Simulation summary

RhPt2Sn2 (P-3m1)
functional: DFT (LDA)
formation energy from the elements: -0.24 eV/atom

monoclinic MgSe3TeZn3 (Pm)
functional: AM05
formation energy from the elements: -0.70 eV/atom

rhombohedral H6RhSc (R-3m)
functional: DFT-PBEsol
formation energy from the elements: -0.32 eV/atom

rhombohedral GaInN4Sc2 (R3m)
functional: vdW-DF3-opt2
formation energy from the elements: -1.06 eV/atom

monoclinic GaIn3N2Sb2 (C2/m)
functional: DFT-HSE06
formation energy from the elements: 0.49 eV/atom

ZrTiHf2O8 (C222)
functional: DFT-PBEsol
formation energy from the elements: -3.40 eV/atom

monoclinic AsNbP2Ta2 (Cc)
functional: GAM
formation energy from the elements: -0.49 eV/atom

orthorhombic Ca2IrN2Rh (Pmmm)
functional: DFT (LDA)
formation energy from the elements: -0.84 eV/atom

hexagonal AgAsBe (P63/mmc)
functional: DFT-HSE06
remark: doubtful: it includes the strain energy of another functional's geometry
formation energy from the elements: -0.01 eV/atom

monoclinic Ge5N8Sn (Pm)
functional: DFT (LDA)
formation energy from the elements: -0.36 eV/atom

orthorhombic CuLa2Ni2 (Immm)
functional: DFT-PBEsol
formation energy from the elements: -0.27 eV/atom

Al4BAs3P2 (R3m)
functional: DFT (LDA)
remark: doubtful: it includes the strain energy of another functional's geometry
formation energy from the elements: -0.33 eV/atom

rhombohedral Cl6InScTl2 (R3)
functional: MACE-MPA-0 (machine-learned potential)
formation energy from the elements: -1.56 eV/atom

hexagonal As2Mo3P (P-62c)
functional: rev-vdW-DF2
formation energy from the elements: -0.36 eV/atom

monoclinic AcNa2Se4Y (P2/m)
functional: DFT-PBEsol
formation energy from the elements: -1.69 eV/atom

tetragonal Au4BiCd2Sb2Sn3 (I-42m)
functional: DFT (LDA)
formation energy from the elements: -0.03 eV/atom

cubic Mn3O4Zn (P-43m)
functional: DFT-r2SCAN
remark: not the ground state
formation energy from the elements: -1.76 eV/atom

orthorhombic K2P2Si (Ibam)
functional: DFT (LDA)
remark: doubtful: it includes the strain energy of another functional's geometry
formation energy from the elements: -0.52 eV/atom

hexagonal Ga2PTi3Zr3 (P-62m)
functional: DFT-PBEsol
formation energy from the elements: -0.81 eV/atom

Zr5MoN6 (P-6m2)
functional: DFT-PBEsol
formation energy from the elements: -1.58 eV/atom

cubic Cu5Sr (F-43m)
functional: mBEEF
formation energy from the elements: 0.07 eV/atom

cubic AsCsNa2 (Fm-3m)
functional: DFT-HSE06
formation energy from the elements: -0.32 eV/atom

monoclinic C2TaV2 (C2/c)
functional: DFT-HSE06
formation energy from the elements: -0.65 eV/atom

monoclinic AgCu3Rh (P2/m)
functional: PET-OMat-S (machine-learned potential)
formation energy from the elements: 0.16 eV/atom